Calculated properties

When CdZnNCl(11-20) in R3m (t_film = 6.9 Å) is calculated with DFT-PBEsol, the ionisation energy is 5.12 eV.
When Lu4S5O(100) in C2 (t_film = 4.9 Å) is calculated with HSE06+D3(BJ), the ionisation energy is 5.97 eV.
When the (11-20) facet of lanthanum yttrium oxide (LaYO3) in P-3m1 (t_film = 3.8 Å) is calculated with DFT-PBEsol, the ionisation energy is 4.39 eV.
When zinc-blende hafnium carbide(110) in F-43m (t_film = 14.1 Å) is calculated with DFT (LDA), the ionisation energy is 3.06 eV.
When Pb3SeTe2(10-10) in P-3m1 (t_film = 7.9 Å) is calculated with DFT-PBE, the ionisation energy is 4.67 eV.
When an ultrathin sheet of InSb3Se3Te3 in Pm (thickness of 2 layers) is calculated with r2SCAN+rVV10 (remark: doubtful), the ionisation energy is 5.33 eV.
When a sheet of Ga2TeSe in P3m1 (4 layers) is calculated with r2SCAN+D3(BJ) (remark: doubtful), the ionisation energy is 4.33 eV.
We ran HSEsol on an ultrathin sheet of Al4Ga2Se3S3 and found that its ionisation energy is 6.58 eV.
We ran DFT-PBE on Hg2P3Cl(001) in C2/c (t_film = 7.5 Å) (remark: doubtful: a missing or small moment may come from starting with too little spin, or none) and found that its ionisation energy is 5.17 eV.
When an ultrathin sheet of hexagonal molybdenum ditelluride (thickness of 2 layers) is calculated with DFT (LDA), the ionisation energy is 5.01 eV. In experiments on MoTe2 (P63/mmc), the ionisation energy is 4.9 eV ((0001) face, photoemission).
We ran DFT-PBE on α-cristobalite germanium dioxide(001) in P4_12_12 (t_film = 9.1 Å) and found that its ionisation energy is 8.08 eV.
We ran PBE+D2 on an ultrathin sheet of bulk Janus 3R-MoSSe (thickness of 3 layers) (remark: doubtful) and found that its ionisation energy is 5.77 eV.
When an ultrathin sheet of ordered InSbTe2.5Se0.5 is calculated with DFT-PBEsol (remark: doubtful), the ionisation energy is 5.26 eV.
When the (11-20) surface of CdHfO3 in R3c (5.5 Å film) is calculated with r2SCANh, the ionisation energy is 6.67 eV.
When an ultrathin sheet of ordered W0.5Mo0.5S2 in C2/m (number of layers: 1) is calculated with DFT (LDA), the ionisation energy is 6.05 eV.
When an ultrathin sheet of GeSSe in P3m1 (thickness of 2 layers) is calculated with r2SCAN+D3(BJ) (remark: doubtful), the ionisation energy is 6.33 eV.
We ran r2SCAN+rVV10 on a sheet of GeSb2SeTe3 in R3m (2 layers) (remark: doubtful) and found that its ionisation energy is 5.22 eV.
When Ga2AlAs2Sb(11-20) in P3m1 (t_film = 6.3 Å) is calculated with optB88-vdW, the ionisation energy is 5.05 eV.
When a (100) film of YScN2 (about 8 Å thick ({110} on the underlying cubic axes)) is calculated with r2SCAN+rVV10, the ionisation energy is 2.88 eV.
We ran HSE06@PBE on an ultrathin sheet of ordered Sn0.5Ge0.5Se0.5Te0.5 in P2_1/m (thickness of 2 layers) and found that its ionisation energy is 4.82 eV.
When LiScTe2(11-20) in R3m (t_film = 9.2 Å) is calculated with DFT-HSE06, the ionisation energy is 5.17 eV.
We ran HSE06@PBE on ordered CdSe0.5Te0.5(11-20) in P3m1 (t_film = 8.9 Å) and found that its ionisation energy is 6.03 eV.
We ran rev-vdW-DF2 on an ultrathin sheet of ordered Sn0.5Ge0.5Se in Pmc2_1 (number of layers: 1) (remark: doubtful) and found that its ionisation energy is 4.49 eV.
When the (11-20) surface of Al2CS in R3m (8.7 Å film) is calculated with HSE06@PBE, the ionisation energy is 5.13 eV.
We ran DFT-PBEsol on ordered ZnS0.8Te0.2(100) in I-4m2 (t_film = 3.9 Å) (remark: doubtful: the cells may differ in a second way, such as a distortion that only some of them made, so their differences needn't come from the stated change) and found that its ionisation energy is 4.93 eV.
When the (010) surface of Mg3ZnO4 in C2/m (4.5 Å film) is calculated with HSE06@PBE, the ionisation energy is 5.63 eV.
When the (11-20) surface of TaAs in P-6m2 (6.8 Å film) is calculated with DFT-PBE, the ionisation energy is 4.53 eV.
We ran DFT (LDA) on an ultrathin sheet of SnPtSSe3 in Pm (number of layers: 1) (remark: doubtful) and found that its ionisation energy is 5.53 eV.
When Ga2AlP2As(11-20) in P3m1 (t_film = 7.8 Å) is calculated with PW91, the ionisation energy is 5.24 eV.
When ordered Cd0.5Zn0.5Te(010) in Cm (t_film = 4.4 Å) is calculated with HSE06@PBE, the ionisation energy is 5.85 eV.
We ran HSE06@PBE on cubic cadmium selenide(110) in F-43m (t_film = 6.5 Å) and found that its ionisation energy is 6.16 eV. Experimentally, CdSe (wurtzite, P63mc) has an ionisation energy of 6.62 eV ((110) face, photothreshold).
We ran HSE06@PBE on an ultrathin sheet of lead tetrafluoride (PbF4) in I4/mmm (thickness of 3 layers) and found that its ionisation energy is 12.10 eV.